| Compound | Symmetry | Method | Isochoric specific heat at 298 K [J/(g K)] |
|---|---|---|---|
| hexagonal O₃ScY | P6₃cm | r²SCAN | 0.535 |
| rock-salt MgTe | - | r2SCAN+rVV10 | 0.316 |
| alpha-As₂Cu₂O₇ | - | r²SCAN | 0.519 |
| Sr2Ta2O7 | C2/m | r²SCAN | 0.331 |
| rhombohedral InS | R3m | r2SCAN+rVV10 | 0.313 |
| tetragonal BaCo₄O₁₂Sb₂ | I4/m | r2SCAN+U | 0.408 |
| orthorhombic AlLu₃O₆ | Cmc2₁ | r²SCAN | 0.293 |
| monoclinic Ag₃P₂S₈Y | C2/c | r²SCAN | 0.421 |
| triclinic AuBaF₆ | P-1 | r²SCAN | 0.386 |
| hexagonal Ba₁₂Cl₅F₁₉ | P-62m | r²SCAN | 0.385 |
| NASICON-type O₂₄P₆SrZr₄ | - | r²SCAN | 0.561 |
| tetragonal Ag₂BGaO₄ | I-4 | r²SCAN | 0.401 |
| triclinic BaF₈O₂V₂ | P-1 | r2SCAN+rVV10 | 0.605 |
| tetragonal BaMn₂O₅Sr | P4/mmm | r2SCAN+U | 0.445 |
| monoclinic AlGa₂InO₆ | C2/c | r²SCAN | 0.479 |
| orthorhombic O₄SrY₂ | Cmcm | r²SCAN | 0.443 |
| Ga4SiO8 | C2/m | r²SCAN | 0.520 |
| orthorhombic CaSr₃Te₄ | Cmmm | r2SCAN+rVV10 | 0.240 |
| orthorhombic BaGe₂Sr₃ | Pmc2₁ | r²SCAN | 0.269 |
| orthorhombic NbO₇Y₃ | C222₁ | r²SCAN | 0.459 |
| monoclinic CdCu₂S₃SeSi | Cm | r²SCAN | 0.404 |
| trigonal Li₂P₂Th | P-3m1 | r²SCAN | 0.357 |
| Cs3Lu2Cl9 | R-3c | r2SCAN+rVV10 | 0.313 |
| trigonal AlLaO₈P₂ | P-3 | r²SCAN | 0.537 |